1. AlGaSr (P-6m2, #187): r²SCAN C_abs/V of a small sphere in water (400–700 nm) 16 μm²/μm³, C_abs/V of a small sphere in water (700–1350 nm) 5.5 μm²/μm³
2. Au8Cu2Hf (C2/m, #12): r²SCAN C_abs/V of a small sphere in water (400–700 nm) 16 μm²/μm³, C_abs/V of a small sphere in water (700–1350 nm) 3.7 μm²/μm³
3. Sc8AsSe3S4 (R-3m): r²SCAN C_abs/V of a small sphere in water (400–700 nm) 30 μm²/μm³, C_abs/V of a small sphere in water (700–1350 nm) 10 μm²/μm³
4. Ag3Pd3Te8 (R-3m, #166): r²SCAN+rVV10 C_abs/V of a small sphere in water (400–700 nm) 26 μm²/μm³, C_abs/V of a small sphere in water (700–1350 nm) 7.0 μm²/μm³
5. Y2Au3Al5 (Ibam): r²SCAN C_abs/V of a small sphere in water (400–700 nm) 16 μm²/μm³, C_abs/V of a small sphere in water (700–1350 nm) 6.7 μm²/μm³
6. NbO4Sr2 (I4/mmm, #139): r²SCAN C_abs/V of a small sphere in water (400–700 nm) 4.0 μm²/μm³, C_abs/V of a small sphere in water (700–1350 nm) 27 μm²/μm³
7. FeSc2Zn3 (R-3m, #166): r²SCAN C_abs/V of a small sphere in water (400–700 nm) 21 μm²/μm³, C_abs/V of a small sphere in water (700–1350 nm) 6.0 μm²/μm³
8. Cu6TiZn (C2/m, #12): r²SCAN C_abs/V of a small sphere in water (400–700 nm) 10 μm²/μm³, C_abs/V of a small sphere in water (700–1350 nm) 4.0 μm²/μm³
9. Ca6O8Ta (Fm-3m, #225): r²SCAN C_abs/V of a small sphere in water (400–700 nm) 0.81 μm²/μm³, C_abs/V of a small sphere in water (700–1350 nm) 9.2 μm²/μm³
10. CoInLa2Zn (P4/mmm, #123): r²SCAN C_abs/V of a small sphere in water (400–700 nm) 20 μm²/μm³, C_abs/V of a small sphere in water (700–1350 nm) 5.1 μm²/μm³
11. AsMg2Pd8 (P4/mmm, #123): r²SCAN C_abs/V of a small sphere in water (400–700 nm) 17 μm²/μm³, C_abs/V of a small sphere in water (700–1350 nm) 5.0 μm²/μm³
12. Sr2Pt7GaP3 (I-4m2): r²SCAN C_abs/V of a small sphere in water (400–700 nm) 18 μm²/μm³, C_abs/V of a small sphere in water (700–1350 nm) 4.7 μm²/μm³
13. Ti2PtAl (F-43m): r²SCAN C_abs/V of a small sphere in water (400–700 nm) 8.4 μm²/μm³, C_abs/V of a small sphere in water (700–1350 nm) 2.6 μm²/μm³
14. SrZn4Si3 (P4/mmm): r²SCAN C_abs/V of a small sphere in water (400–700 nm) 9.2 μm²/μm³, C_abs/V of a small sphere in water (700–1350 nm) 4.7 μm²/μm³
15. IrLa2Sn8 (P4/mmm, #123): r²SCAN C_abs/V of a small sphere in water (400–700 nm) 12 μm²/μm³, C_abs/V of a small sphere in water (700–1350 nm) 2.9 μm²/μm³
16. As4Ba3Cd2 (C2/m, #12): r²SCAN+rVV10 C_abs/V of a small sphere in water (400–700 nm) 7.3 μm²/μm³, C_abs/V of a small sphere in water (700–1350 nm) 0.97 μm²/μm³
17. B2 InY: r²SCAN C_abs/V of a small sphere in water (400–700 nm) 14 μm²/μm³, C_abs/V of a small sphere in water (700–1350 nm) 3.6 μm²/μm³
18. Ni4SrZn8 (I4/mmm, #139): r²SCAN C_abs/V of a small sphere in water (400–700 nm) 16 μm²/μm³, C_abs/V of a small sphere in water (700–1350 nm) 5.5 μm²/μm³
19. HfMoRhTi (P4mm, #99): r²SCAN C_abs/V of a small sphere in water (400–700 nm) 13 μm²/μm³, C_abs/V of a small sphere in water (700–1350 nm) 4.2 μm²/μm³
20. CuSc2Zn5 (Cmcm, #63): r²SCAN C_abs/V of a small sphere in water (400–700 nm) 24 μm²/μm³, C_abs/V of a small sphere in water (700–1350 nm) 3.8 μm²/μm³
21. In6SnBi4 (P-6m2): r²SCAN+rVV10 C_abs/V of a small sphere in water (400–700 nm) 7.3 μm²/μm³, C_abs/V of a small sphere in water (700–1350 nm) 1.8 μm²/μm³
22. CoPd2Ti (P4/mmm, #123): r²SCAN C_abs/V of a small sphere in water (400–700 nm) 9.3 μm²/μm³, C_abs/V of a small sphere in water (700–1350 nm) 2.2 μm²/μm³
23. MgY3Zn8 (R3m, #160): r²SCAN C_abs/V of a small sphere in water (400–700 nm) 19 μm²/μm³, C_abs/V of a small sphere in water (700–1350 nm) 3.9 μm²/μm³
24. Zr4GaSi (P4/mcc): r²SCAN C_abs/V of a small sphere in water (400–700 nm) 16 μm²/μm³, C_abs/V of a small sphere in water (700–1350 nm) 5.8 μm²/μm³